Calculated properties

DFT (r2SCAN) predicts that Mn replacing Cr in Pt7Cr (space group #225) (1 in every 4 substituted) has a density of states within about 0.4 eV of the Fermi energy of 1.188 states/eV per atom, a spin polarization around the Fermi energy of 20.14 %, a total spin magnetic moment of the cell of 18.36 Bohr magnetons and a largest local spin magnetic moment μ_spin of 4.304 Bohr magnetons. hybrid DFT (HSE06) gives a neutral O vacancy (site 2 of 4) in SiP2O7 (space group P21/c) (40-atom cell) (remark: doubtful: the result may have an error that comes from the set-up or the analysis) a mean radial displacement of the defect's first coordination shell (positive outward) of -0.218 Å. DFT-PBEsol gives SnRh5 (space group #65) a density of states within about 0.2 eV of the Fermi energy of 1.207 states/eV per atom, a G_VRH of 108.5 GPa, a Young's modulus E in the Hill approximation of 284.2 GPa, a polycrystalline Poisson's ratio ν (Hill average) of 0.310, an aggregate compressional wave velocity V_P of 5.696 km/s and a polycrystalline transverse sound velocity of 2.987 km/s. DFT-PBEsol predicts that AlGa2 (space group #123) has a density of states within about 0.4 eV of the Fermi energy of 0.400 states/eV per atom.